DFT (r2SCAN) gives V_Ca⁰ in tetragonal SrCaRu2Ge2 (space group #99) (cell size N_atoms = 24) a mean outward shift of the defect site's first shell of neighbours of -0.013 Å and a largest shift of a host atom of 0.124 Å. r²SCAN+rVV10 predicts that a neutral S-on-Te antisite in Mo2SSe2Te (space group R3m) (24-atom cell) has a mean outward shift of the defect site's first shell of neighbours of -0.053 Å and a largest shift of a host atom of 0.055 Å. DFT (PBEsol) predicts that V_Sm⁰ in tetragonal SmBi2O4Br (space group #123) (cell size N_atoms = 32) has a mean outward shift of the defect site's first shell of neighbours of 0.168 Å and a largest shift of a host atom of 0.175 Å. hybrid DFT (HSE06) gives a neutral F vacancy (site 4 of 4) in GaF3 (space group Cmcm) (24-atom cell) a mean outward shift of the defect site's first shell of neighbours of -0.004 Å and a largest shift of a host atom of 0.223 Å. DFT (r2SCAN) gives V_Ni⁰ (site 3 of 4) in orthorhombic Mn2PtNi9 (space group #65) (cell size N_atoms = 24) a mean outward shift of the defect site's first shell of neighbours of -0.017 Å and a largest shift of a host atom of 0.142 Å. DFT (r2SCAN) predicts that a neutral Ge-on-Cu antisite (site 2 of 4) in Cu9Al2Ge (space group P4/mmm) (48-atom cell) has a mean outward shift of the defect site's first shell of neighbours of 0.037 Å and a largest shift of a host atom of 0.093 Å. r²SCAN+D3(BJ) gives V_S⁰ (site 1 of 3) in trigonal Hf3Ta2S3Se7 (space group #156) (cell size N_atoms = 45) a mean outward shift of the defect site's first shell of neighbours of 0.409 Å and a largest shift of a host atom of 0.441 Å. DFT (r2SCAN) gives Ta_Fe⁰ in tetragonal Ta6VFe (space group #139) (cell size N_atoms = 32) a mean outward shift of the defect site's first shell of neighbours of 0.065 Å and a largest shift of a host atom of 0.065 Å. DFT (r2SCAN) predicts that V_Nb⁰ (site 1 of 3) in tetragonal Nb7Ru (space group #139) (cell size N_atoms = 32) has a mean outward shift of the defect site's first shell of neighbours of -0.054 Å and a largest shift of a host atom of 0.056 Å. DFT (r2SCAN) gives a neutral As-on-P antisite (site 6 of 6) in TaNb3AsP3 (space group Cm) (32-atom cell) a mean outward shift of the defect site's first shell of neighbours of 0.045 Å and a largest shift of a host atom of 0.049 Å. DFT (r2SCAN) gives V_In⁰ (9-fold site) in trigonal Sr2In (space group #157) (cell size N_atoms = 27) a mean outward shift of the defect site's first shell of neighbours of 0.161 Å and a largest shift of a host atom of 0.428 Å. DFT (r2SCAN) gives V_Cd⁰ (site 1 of 4) in monoclinic ordered Cd0.8Zn0.2Te (space group #8) (cell size N_atoms = 30) a mean outward shift of the defect site's first shell of neighbours of -0.227 Å and a largest shift of a host atom of 0.302 Å.